Simulation summary

[HSE] Bi1 O4 Yb1 (I41/amd, tetragonal), on the lattice of YbVO4: nearest-neighbor distance averaged over all atoms = 1.933 angstrom, ⟨d⟩ from the Bi site to its 4 NNs = 1.895 angstrom
[r²SCAN] S2 Te1 Y2 (I4/mmm, tetragonal), on the lattice of Bi2S2Te: nearest-neighbor distance averaged over all atoms = 2.890 angstrom, ⟨d⟩ from the Y site to its 4 NNs = 2.663 angstrom
[r²SCAN] Br1 Cl5 Cs2 Ru1 (I4mm, tetragonal), +1.5% uniaxial strain along [100], other dimensions held: nearest-neighbor distance averaged over all atoms = 2.657 angstrom, shortest center-to-vertex distance in the Cl coordination polyhedron = 2.340 angstrom, maximum distance from Cl to its first-shell neighbors = 2.360 angstrom
[HSE06+D3] C5 N4 (R3c, rhombohedral), +4.5% shear strain between [1-100] and [11-20]: nearest-neighbor distance averaged over all atoms = 1.185 angstrom, shortest center-to-vertex distance in the N coordination polyhedron = 1.147 angstrom, maximum distance from N to its first-shell neighbors = 1.148 angstrom